Hf5Zn3 (P4/mmm), -1% biaxial strain in the (001) plane by DFT-r2SCAN → density of states within about 0.2 eV of the Fermi energy 0.567 states/eV per atom, direction-averaged in-plane stress σip (positive for tension) -1.121 GPa
tetragonal CrRh2 (#139) by MACE-MPA-0 (machine-learned potential) → atomic volume 14 Å^3/atom
monoclinic SnGe5SeTe5 (#6) by PET-OMat-S (machine-learned potential) → atomic volume 29 Å^3/atom
Pb2P2O5 (Immm) by SevenNet-l3i5 (machine-learned potential) → atomic volume 20 Å^3/atom